DFT results

Task: estimate the DFT (PBEsol) result for Lu$_{2}$Nb$_{2}$S$_{3}$O$_{5}$ [P1].
Answer: polycrystalline shear wave velocity 2.600 km s⁻¹ and Debye temperature from elastic constants 349.0 K

Q: What does DFT (PBEsol) give for GeSn$_{2}$SiO$_{8}$ [Cmm2]?
A: The polycrystalline shear wave velocity is 4.323 km s⁻¹ and the Debye temperature from elastic constants is 657.7 K.

Q: What does DFT (PBEsol) give for Al$_{4}$PAs$_{2}$Sb [I$\bar{4}$]?
A: The polycrystalline shear wave velocity is 3.229 km s⁻¹ and the Debye temperature from elastic constants is 372.5 K.

Task: estimate the DFT-LDA result for InAl$_{3}$P$_{2}$Sb$_{2}$ [P$\bar{4}$m2].
Answer: polycrystalline shear wave velocity 2.897 km s⁻¹ and Debye temperature from elastic constants 326.5 K

Q: What does vdW-DF-cx give for CuAgCdSnS$_{4}$ [I$\bar{4}$]?
A: The polycrystalline shear wave velocity is 1.807 km s⁻¹ and the Debye temperature from elastic constants is 215.0 K.

Q: What does DFT (PBEsol) give for BaSrCa$_{2}$Sn$_{2}$ [Pmn2$_{1}$]?
A: The polycrystalline shear wave velocity is 2.148 km s⁻¹ and the Debye temperature from elastic constants is 216.3 K.

Q: What does DFT (PBEsol) give for RuCo$_{2}$GeSi$_{2}$ [P4mm]?
A: The polycrystalline shear wave velocity is 2.447 km s⁻¹ and the Debye temperature from elastic constants is 364.0 K.

Task: estimate the r2SCAN meta-GGA result for EuVNiAs$_{2}$ [I$\bar{4}$m2].
Answer: polycrystalline shear wave velocity 2.155 km s⁻¹ and Debye temperature from elastic constants 269.0 K

Task: estimate the PET-OMAD-S+D3(BJ) (machine-learned potential) result for AgCuCdGeSe$_{3}$S [P1].
Answer: polycrystalline shear wave velocity 1.729 km s⁻¹ and Debye temperature from elastic constants 206.2 K

Q: What does DFT (PBEsol) give for Be$_{2}$Sn$_{2}$PAs$_{3}$ [C2]?
A: The polycrystalline shear wave velocity is 2.995 km s⁻¹ and the Debye temperature from elastic constants is 356.8 K.

Q: What does r2SCAN meta-GGA give for ScSbO$_{4}$ [P2$_{1}$/c]?
A: The polycrystalline shear wave velocity is 4.389 km s⁻¹ and the Debye temperature from elastic constants is 637.9 K.

Task: estimate the DFT (PBEsol) result for SrCdOTe [Cmc2$_{1}$].
Answer: polycrystalline shear wave velocity 1.780 km s⁻¹ and Debye temperature from elastic constants 201.3 K

Q: What does DFT (PBEsol) give for CsCuCdSe$_{2}$ [Cmme]?
A: The polycrystalline shear wave velocity is 1.311 km s⁻¹ and the Debye temperature from elastic constants is 142.8 K.

Q: What does DFT (PBEsol) give for CsGeSe$_{3}$ [P$\bar{1}$]?
A: The polycrystalline shear wave velocity is 1.294 km s⁻¹ and the Debye temperature from elastic constants is 134.3 K.

Q: What does PET-MAD-S 1.6 (machine-learned potential) give for Ba$_{2}$Sr$_{2}$Li$_{3}$AgAs$_{4}$ [Imm2]?
A: The polycrystalline shear wave velocity is 2.610 km s⁻¹ and the Debye temperature from elastic constants is 290.6 K.

Q: What does DFT (PBEsol) give for Sc$_{4}$Rh$_{4}$Te$_{3}$S [P$\bar{4}$3m]?
A: The polycrystalline shear wave velocity is 2.556 km s⁻¹ and the Debye temperature from elastic constants is 317.9 K.